Computed values

Q: What does rev-vdW-DF2 give for the band of the antisymmetric C-H stretch of CH3 bonded to N (the higher in wavenumber of 2 such; 2 modes per cell) at the reacting site before the step O-Hf(C5H5)(NMe2)(OH)* + H2O → O-Hf(C5H5)(OH)2* + HNMe2 (earlier: HfCp(NMe2)3 binds at O-H and loses NMe2 as HNMe2, then H2O replaces the grafted group's NMe2 with OH, releasing HNMe2) on α-cristobalite SiO2(101) with a single-silanol density of 4.9 nm⁻² (1.6 nm² cell) (remark: such values missed their lab check in r2SCAN+rVV10)?
A: The harmonic wavenumber (intensity-weighted mean) is 3006 cm-1.